DFT results

When Cu2BeAl (space group Fm-3m) is calculated with r2SCAN, the density is 5.99 g/cm³, the energy above competing phases is 51 meV/atom, the cohesive energy is 3.95 eV/atom and the states at Fermi level is 0.18 per eV per atom.
We ran the Wannier-Mott model (on r2SCAN's masses and permittivity) on Pt3Nb2Se8 (space group Pbam) and found that its radius of the exciton by the Wannier-Mott model is 18.0 Å and its binding energy of the exciton by the Wannier-Mott model is 0.032 eV.
We ran r2SCAN+rVV10 on Bi2Yb (space group I4/mmm) and found that its volume is 33.4 Å³ per atom.
When Na3SrNiGe (space group P4/nmm) is calculated with r2SCAN, the share of sunlight that a flat surface absorbs is 25 %, the plasmonic quality −ε1/ε2 at 633 nm is 2.16, the reflectance at 633 nm is 76 %, the transmittance of daylight through a film 10 nm thick is 67 %, the contrast of the reflectance between polarisations at 633 nm is 14 points and the mean ε2 of the transitions between bands from 800 to 2500 nm is 26.0.
When ThBiY2O4 (space group P4/mmm) is calculated with r2SCAN+rVV10, from the optical spectrum, the plasma energy of the free electrons is 3.97 eV.
When Tl2NaPO4 (space group P2_1/m) is calculated with HSE06, the calculated band gap is 4.08 eV.
When MgAl4B (space group P6/mmm) is calculated with r2SCAN, the volume is 16.4 Å³ per atom.
When ScSCl (space group Pmmn) is calculated with r2SCAN with independent particles and HSE06's gap, where absorption reaches 1 per μm (remark: 0.30 eV above the gap), the photon energy at which absorption reaches 1 per μm is 3.44 eV.